pristine ruthenium (0001) substrate, surface Ru atom (bonded to 9 Ru, and to B and Cl of the adsorbate; 0.1 Å above the adsorbate-free surface's top heavy atom; one of 3 alike) beside intact adsorbed BCl3, coverage 0.99 per nm²
functional: r²SCAN on r²SCAN+rVV10 geometries
remark: at best metastable, as a reacted form is lower
initial-state Bader charge of Ru (no core hole): 0.07 e
atoms-in-molecules (AIM) charge on Ru with the core vacancy present and its charge counted: -0.22 e

pyridine adsorbed on Si(111), with one Cl on each top Si atom, coverage 0.87 per nm², intact
functional: rev-vdW-DF2//r²SCAN+rVV10
remark: not checked against measurements
energy of adsorption, negative when adsorption is favorable: -0.28 eV